First-principles data

crystal, space group, case, functional, result
TiPd2Au, "P4/mmm, tetragonal", 197Au nuclear gamma resonance (NGR) spectrum, r²SCAN, quadrupole splitting (QS) at the Au site 1.69 mm/s; principal component of the electric field gradient at the gold site 15.9 ×10²¹ V/m²; EFG asymmetry parameter η at the Au site 0.00
Zr2IrAl3, "R-3m, rhombohedral", 193Ir nuclear gamma resonance (NGR) spectrum, r²SCAN, quadrupole splitting (QS) at the Ir site 2.13 mm/s; principal component of the electric field gradient at the iridium site 13.8 ×10²¹ V/m²; EFG asymmetry parameter η at the Ir site 0.00
K4AuBr3, Cmmm, 197Au Mössbauer spectrum, r2SCAN+rVV10, quadrupole splitting (QS) at the Au site -0.07 mm/s; principal component of the electric field gradient at the gold site -0.56 ×10²¹ V/m²; EFG asymmetry parameter η at the Au site 0.79
BiZrIrO6, "P-31c, trigonal", 193Ir nuclear gamma resonance (NGR) spectrum, r²SCAN, quadrupole splitting (QS) at the Ir site 1.50 mm/s; principal component of the electric field gradient at the iridium site 9.71 ×10²¹ V/m²; EFG asymmetry parameter η at the Ir site 0.00